crystal, symmetry, case, theory, result, experiment
Ga5As2Sb3, Imm2, -, r²SCAN, unit-cell edge length a 4.213 Å; length of lattice vector b 21.07 Å; c 5.925 Å; mass density 5.455 g/cc; mean NN distance 2.529 Å; shortest interatomic distance 2.465 Å, -
Ag2Se, Cmcm, -, GGA-PBEsol, unit-cell edge length a 4.604 Å; length of lattice vector b 7.764 Å; c 7.275 Å; mass density 7.528 g/cc; mean NN distance 2.533 Å; shortest interatomic distance 2.501 Å, "Ag2Se (orthorhombic, P212121): density 8.2 g/cm³"
CrF3, R-3c, "Co_Cr defect, 1 in 8", GGA-PBEsol, unit-cell edge length a 4.891 Å; c 13.14 Å; mean dopant–neighbour distance over the 6 closest atoms 1.870 Å; ΔV_atom/V_atom -2.090 %, -
InGa2Al2As5, R3m, -, GGA-PBEsol, unit-cell edge length a 4.075 Å; c 49.99 Å, -
InGa3Se3S, P3m1, "Hg substituting for Ga (next to 1 Ga and 3 Se), 8.33% Hg", PBE+D3(BJ), unit-cell edge length a 3.816 Å; c 15.85 Å; mean dopant–neighbour distance over the 4 closest atoms 2.626 Å; ΔV_atom/V_atom 0.393 %, -
Y2Sc3GaN6, P3m1, -, GGA-PBEsol, unit-cell edge length a 3.245 Å; c 15.66 Å, -
Hf5C2N3, C2/m, -, GGA-PBEsol, unit-cell edge length a 5.578 Å; length of lattice vector b 3.218 Å; c 13.21 Å, -
Heusler Co2MnSi, Fm-3m, -, GGA-PBEsol, unit-cell edge length a 5.560 Å; mass density 7.764 g/cc; mean NN distance 2.407 Å; shortest interatomic distance 2.407 Å, a = 5.65 Å (L2_1 Heusler)